gas-phase reaction Rh(hfac)(C2H4)2 → Rh(C2H4)2 + hfac, hfac: hexafluoroacetylacetonato / CCSD(T)//PBE0-D3(BJ) (remark: not checked against measurements) / bond dissociation enthalpy at 298 K: 415.5 kJ/mol
gas-phase reaction Te(NEtMe)2 → Te(NEtMe) + NEtMe / CCSD(T)//PBE0-D3(BJ) (remark: not checked against measurements) / bond dissociation enthalpy at 298 K: 180.7 kJ/mol
gas-phase reaction MoCl5Br → MoCl5 + Br / ωB97M-V//PBE0-D3(BJ) (remark: unsure, as CCSD(T) disagrees) / bond dissociation enthalpy at 298 K: 17.5 kJ/mol / Gibbs energy of reaction at 298 K and 1 bar: -24 kJ/mol / Gibbs energy of reaction at 500 K and 1 bar: -53 kJ/mol / Gibbs energy of reaction at 700 K and 1 bar: -82 kJ/mol
gas-phase reaction CoCp(C2H4)(CO) → CoCp(CO) + C2H4 / ωB97M-V//PBE0-D3(BJ) (remark: this method missed its lab check; unsure, as CCSD(T) disagrees) / bond dissociation enthalpy at 298 K: 84.3 kJ/mol / Gibbs energy of reaction at 298 K and 1 bar: 29 kJ/mol / Gibbs energy of reaction at 500 K and 1 bar: -9 kJ/mol / Gibbs energy of reaction at 700 K and 1 bar: -46 kJ/mol
the gas-phase reaction Li(C5Me5) → Li + C5Me5 / ωB97M-V//PBE0-D3(BJ) (remark: not checked against measurements) / bond dissociation enthalpy at 298 K: 311.0 kJ/mol / Gibbs energy of reaction at 298 K and 1 bar: 264 kJ/mol / Gibbs energy of reaction at 500 K and 1 bar: 233 kJ/mol / Gibbs energy of reaction at 700 K and 1 bar: 203 kJ/mol
gas-phase reaction Be(NH2)2 → Be(NH2) + NH2 / r2SCAN-D4//PBE0-D3(BJ) (remark: not checked against measurements) / bond dissociation enthalpy at 298 K: 460.5 kJ/mol
gas-phase reaction GaF(OH)2 → Ga(OH)2 + F / ωB97M-V//PBE0-D3(BJ) (remark: not checked against measurements) / bond dissociation enthalpy at 298 K: 515.9 kJ/mol / Gibbs energy of reaction at 298 K and 1 bar: 475 kJ/mol / Gibbs energy of reaction at 500 K and 1 bar: 447 kJ/mol / Gibbs energy of reaction at 700 K and 1 bar: 419 kJ/mol
gas-phase reaction Ru(mmp)2 → Ru(mmp) + mmp, mmp: 1-methoxy-2-methyl-2-propoxo / ωB97M-V//PBE0-D3(BJ) (remark: not checked against measurements) / bond dissociation enthalpy at 298 K: 444.5 kJ/mol / Gibbs energy of reaction at 298 K and 1 bar: 373 kJ/mol / Gibbs energy of reaction at 500 K and 1 bar: 323 kJ/mol / Gibbs energy of reaction at 700 K and 1 bar: 274 kJ/mol
the gas-phase reaction FeCp(SiH3)(CO)2 → FeCp(CO)2 + SiH3 / PBE0-D3(BJ) (remark: not checked against measurements) / bond dissociation enthalpy at 298 K: 236.3 kJ/mol / reaction entropy at 298 K and 1 bar: 182 J/(mol K)
the gas-phase reaction MoO2Br2 → MoO2Br + Br / r2SCAN-D4//PBE0-D3(BJ) / bond dissociation enthalpy at 298 K: 367.1 kJ/mol
gas-phase reaction In(NH2)3 → In(NH2)2 + NH2 / PBE0-D3(BJ) (remark: not checked against measurements) / bond dissociation enthalpy at 298 K: 285.6 kJ/mol / reaction entropy at 298 K and 1 bar: 164 J/(mol K)
gas-phase reaction ZnCl2(PMe3) → ZnCl2 + PMe3 / PBE0-D3(BJ) (remark: not checked against measurements) / bond dissociation enthalpy at 298 K: 104.9 kJ/mol / reaction entropy at 298 K and 1 bar: 121 J/(mol K)
gas-phase reaction TeCl(NHMe) → TeCl + NHMe / ωB97M-V//PBE0-D3(BJ) (remark: not checked against measurements; spin-orbit coupling is treated only roughly) / bond dissociation enthalpy at 298 K: 210.5 kJ/mol / Gibbs energy of reaction at 298 K and 1 bar: 165 kJ/mol / Gibbs energy of reaction at 500 K and 1 bar: 133 kJ/mol / Gibbs energy of reaction at 700 K and 1 bar: 102 kJ/mol
gas-phase reaction Zn(NH2)2 → Zn(NH2) + NH2 / PBE0-D3(BJ) (remark: not checked against measurements) / bond dissociation enthalpy at 298 K: 342.8 kJ/mol / reaction entropy at 298 K and 1 bar: 153 J/(mol K)
gas-phase reaction Sc(tBu)3 → Sc(tBu)2 + tBu / ωB97M-V//PBE0-D3(BJ) (remark: not checked against measurements) / bond dissociation enthalpy at 298 K: 259.9 kJ/mol / Gibbs energy of reaction at 298 K and 1 bar: 198 kJ/mol / Gibbs energy of reaction at 500 K and 1 bar: 155 kJ/mol / Gibbs energy of reaction at 700 K and 1 bar: 113 kJ/mol
gas-phase reaction Mo(NtBu)2(OiPr)2 → Mo(NtBu)2(OiPr) + OiPr / ωB97M-V//PBE0-D3(BJ) (remark: not checked against measurements) / bond dissociation enthalpy at 298 K: 379.9 kJ/mol / Gibbs energy of reaction at 298 K and 1 bar: 317 kJ/mol / Gibbs energy of reaction at 500 K and 1 bar: 271 kJ/mol / Gibbs energy of reaction at 700 K and 1 bar: 226 kJ/mol